First-principles data

crystal  symmetry  case  method  electronic DOS in a window of about ±0.4 eV centered on the Fermi energy [states/eV per atom]
HfSiTe  P4/nmm  -  rev-vdW-DF2  0.199
Zr2IrPtSi2  Pmn21  neutral Zr-on-Ir antisite, 24-atom cell  rMS-RPBEl  0.480